Simulation summary

* Ca<sub>2</sub>Pd<sub>6</sub>Sb(331) (space group Fm-3m): r2SCAN specific surface energy 1.1 J/m^2
* Co<sub>2</sub>NbGa(111) (space group P4/mmm): r²SCAN+rVV10 specific surface energy 2.3 J/m^2
* MgCd<sub>4</sub>Te<sub>5</sub>(101) (space group I-4m2): r2SCAN specific surface energy 0.3 J/m^2
* Ca<sub>2</sub>PI(0001) (space group R-3m): r²SCAN+rVV10 specific surface energy 0.5 J/m^2
* Nb<sub>4</sub>Mo<sub>3</sub>Ru(011) (space group Pmmm): r2SCAN specific surface energy 3.1 J/m^2
* LaScPt(001) (space group P4/nmm): r²SCAN+rVV10 specific surface energy 1.2 J/m^2
* Mg<sub>2</sub>FeF<sub>6</sub>(103) (space group P4<sub>2</sub>/mnm): r²SCAN+U specific surface energy 0.8 J/m^2
* HfSe(21-30) (space group P-6m2): r2SCAN specific surface energy 1.7 J/m^2
* ZnSnF<sub>4</sub>(-113) (space group P-1): r²SCAN+rVV10 (remark: perhaps lowered by a distortion) specific surface energy 0.4 J/m^2
* RbLa<sub>20</sub>Ag<sub>3</sub>S<sub>32</sub>(312) (space group I-4): r2SCAN specific surface energy 0.7 J/m^2
* Zn<sub>8</sub>Ge<sub>3</sub>Si<sub>4</sub>CP<sub>16</sub>(100) (space group I-4): r2SCAN (remark: perhaps lowered by a distortion) specific surface energy 1.0 J/m^2
* Ir2Si (space group Pnma), (012) surface: PBEsol specific surface energy 2.4 J/m^2